At the r²SCAN level, CeO2 (Fm-3m) (fluorite-type structure, in shear on (111) along [11-2], other stresses relaxed) shows a d(Ce–O) of the most stretched bond at shear strain γ = 0% of 2.356 angstrom, a d(Ce–O) of the most stretched bond at shear strain γ = 1.4% of 2.371 angstrom, a d(Ce–O) of the most stretched bond at shear strain γ = 3.5% of 2.394 angstrom, a d(Ce–O) of the most stretched bond at shear strain γ = 7% of 2.433 angstrom, a d(Ce–O) of the most stretched bond at shear strain γ = 10.5% of 2.473 angstrom and a d(Ce–O) of the most stretched bond at shear strain γ = 14% of 2.514 angstrom.